[r²SCAN on r²SCAN+rVV10 geometries] amorphous Al2O3 with 7.2 OH groups/nm², C atom (in C12H31MoN4; bonded to 3 H and N; C-N 1.46 Å; one of 3 alike) of reacted Mo(NtBu)2(NMe2)2 (turned into C12H31MoN4 (with H from the slab, on O)), surface concentration Γ = 0.45 nm⁻² (remark: one small patch, and a learned potential made the glass; the surface is metastable, as it has a lower form; other products may be lower): Bader charge of C (ground state) = 0.40 e, Bader charge of C (with the core hole, counting its charge) = -0.77 e, adsorbate's gain of Bader electrons with the core hole (which overstates the charge transfer) = 0.07, range of the initial-state C 1s shifts over the like atoms (highest less lowest) = 0.20 eV
[r2SCAN] ZnGaInO4 (P2/m), N–Si complex (N_O–Si_Ga), ordered cations, at the O site with nearest neighbours 2 Ga + 2 Zn (d_avg = 2.03 Å), spin moment 1 μB in the +3 charge state and 0 μB in the +2 charge state (remark: the pair isn't bound at some charges; one charge would lose its carrier to a band; such values missed their lab check): effective phonon energy (charge +3, along the +3/+2 configuration coordinate) = 28 meV, relaxation energy (charge +2, from the geometry of charge +3) = 1.53 eV, Huang Rhys factor (charge +2, from the geometry of charge +3) = 44, effective phonon energy (charge +2, along the +3/+2 configuration coordinate) = 32 meV
[HSE06 ΔSCF] SiO2 on Si(001), O atom (bonded to 2 Si at 1.62 to 1.65 Å with an angle of 137°; 2.3 Å from the defect's centre; 1.9 Å into the amorphous SiO2 from the interface) at a Si dangling bond (backed by three O) with added Br (charge 0; 2.9 Å into the amorphous SiO2 from the interface) in a stack (remark: atoms' shifts narrowly missed their lab check; one small model of the interface): core-level O 1s binding-energy shift (relative to the same atom without the defect) = 0.30 eV
[HSE06 on r²SCAN geometries] Si (Fd-3m), Se on Si's site at the perfect screw dislocation, Burgers vector 1/2⟨110⟩, line along ⟨110⟩, core structure: glide set, reconstructed with a double period, one defect per 15.4 Å of line (remark: not checked against measurements): most stable charge state (at the core, Fermi level at mid-gap) = 1 e, most stable charge state (in the bulk, Fermi level at mid-gap) = 1 e, transition level above the bulk valence band (+1/0, at the core) = 0.61 eV, transition level above the bulk valence band (+2/+1, in the bulk) = 0.56 eV, transition level above the bulk valence band (+1/0, in the bulk) = 0.92 eV
[HSE06] beta-Ga2O3 (C2/m), Re on Ga's site, charge +2, spin 1, on the Ga site with 6 O at a mean 2.00 Å, about C1 symmetry, nucleus: Ga with 4 O at 1.82 to 1.87 Å, 3.4 Å from the atom with the most spin (remark: the isotropic part lacks core polarization): principal ⁶⁹Ga hyperfine value (smallest in size) = 24.2 MHz, principal ⁶⁹Ga hyperfine value (middle in size) = 24.5 MHz, principal ⁶⁹Ga hyperfine value (largest in size) = 30.0 MHz
[RPBE//rev-vdW-DF2] CO-precovered Ir(111) (5.8 CO per nm²) with adsorbed IrCl(CO)3, lateral cell area: 1.03 nm² (remark: the same calculation in rev-vdW-DF2 missed its lab check on clean surfaces; the layer rearranges into a higher form than its reference, and a lower one may exist; it may split as it lands): change in adsorption energy from the clean surface (positive if weaker) = 1.64 eV
[HSE06 at r²SCAN's lattice] zinc-blende ZnSe (F-43m), interstitial H next to interstitial H, charge 0, D2d symmetry, local vibrational mode: the 2nd highest of 3, mainly a rattling of the whole H2 molecule, 2-fold degenerate: harmonic wavenumber (64-site cell, one k-point) = 690 cm-1
[r2SCAN] polar Pca2₁ phase of ZrO2 with 6.25 cat.% Sr and 12.5 cat.% Nb, no applied stress, one SQS realization with cell contents Zr26Nb4Sr2O64 (remark: not checked against measurements): lattice constant a = 5.307 Å, lattice constant b = 5.084 Å, lattice constant c = 5.135 Å
[PBEsol] α-cristobalite SiO2(101) surface with 4.9 single silanol groups per nm², band of the N-N stretch of NH2 bonded to N (one mode per cell) at the reacting site after the step O-MoCl4* + N2H4 → O-MoCl3(NHNH2)* + HCl (earlier: MoCl5 binds at O-H and loses Cl as HCl), A_cell = 1.6 nm² (remark: such values missed their lab check in r2SCAN+rVV10; the product may have lower forms): harmonic wavenumber = 1287 cm-1
[RPBE on r²SCAN geometries] WC (P-6m2), Ir diffusion by exchange with a vacancy, C-site species + V_C pair, chemical-potential range cut off by elemental precipitation or spontaneous vacancies, stability against other compounds not imposed (remark: the same calculation in r2SCAN missed its lab check; diffusion in real samples may be far faster): activation energy of diffusion with equilibrium vacancies (W-rich) = 4.48 eV, activation energy of diffusion with equilibrium vacancies (C-rich) = 4.89 eV
[r²SCAN ΔSCF] amorphous Ga-Zn oxide (Ga:Zn = 5:1), Zn atom (neighbours O at 1.91, 1.95, 1.99 and 2.03 Å; nearest metal Ga at 2.83 Å; 2.49 Å from the defect) at an O vacancy (charge +2; the missing O was bonded to 2 Ga and 1 Zn; nearest metals Ga at 2.0 Å, Ga at 2.1 Å, Zn at 2.5 Å, Ga at 3.6 Å and Zn at 3.7 Å) (remark: not checked against measurements; a learned potential made the glass; without the cell's charged background, about 0.2 eV higher per unit of positive charge): core-level Zn 2p binding-energy shift (relative to its element's mean in the defect-free film) = 0.59 eV
[HSE06] Al3InAs4 (P-43m), substitutional Mo on the Al site (Mo_Al), ordered alloy: zero phonon line (electron capture at charge +1) = 1.25 eV, relaxation energy (electron capture at charge +1) = 0.21 eV, mean phonon energy (electron capture at charge +1) = 27 meV, lower bound on the Huang Rhys factor (electron capture at charge +1) = 7.5, classical barrier to nonradiative capture (electron capture at charge +1) = 1.33 eV, emission peak if radiative (electron capture at charge +1) = 1.05 eV
[r2SCAN] a-InGaZnO (In:Ga:Zn = 1:1:2), Zn atom (bonded to 3 O and 1 H; to 4 O without the defect; 1.89 Å from the defect) at an O vacancy with one H 3.4 Å away (charge -1; as H on metal; the missing O was bonded to 1 Ga and 3 Zn; the metals nearest to the vacant site are Zn at 1.5 Å, Ga at 1.6 Å, Zn at 2.8 Å, Zn at 3.3 Å and Zn at 3.4 Å) (remark: not checked against measurements; a learned potential made the glass; metals trap two of the electrons, and in HSE06 such forms are almost never as stable as charge +1; without the cell's charged background, about 0.2 eV higher per unit of positive charge; with the core hole its sign may differ): initial-state Zn 1s binding-energy shift (relative to its element's mean in the defect-free film) = 0.91 eV, initial-state Zn 1s binding-energy shift (relative to the same atom without the defect) = 1.06 eV
[ωB97M-V/C-PCM//B3LYP-D4] reaction Si(OH)3(OC(O)(CH3)) + HF → CH3COOH + SiF(OH)3 in aqueous solution, 1 molar in pure water, molecules treated as undissociated, explicit solvent omitted (remark: checked against only a few measurements): Gibbs energy of reaction at 25 °C = -55.1 kJ/mol
[HISS] interstitial H atom close to the interface of amorphous HfO2 with single-layer WSe2, 0.3 Å into monolayer WSe2 from interface 2, bonded to 1 O in charge state +1 and to 1 Se in charge state -1 (remark: one site in one model; shallow levels aren't counted; includes a wider rearrangement of the stack; the defect moves or rebonds away from this site; its depth differs with its charge): stable charge across the gap of monolayer WSe2 = 1 e
[r²SCAN+rVV10] otherwise clean germanium (001)-(2×1) surface, reaction AsH* → As* + H* (decomposition of an adsorbed fragment; the group's H moves to a surface Ge atom that is three or more bonds from its site) bridging neighbouring atoms of two dimers in one row (Ge and Ge), lateral cell area of 2.56 nm² (remark: other bonds change too; the surface rearranged as it relaxed): zero-point correction to the reaction energy = 0.00 eV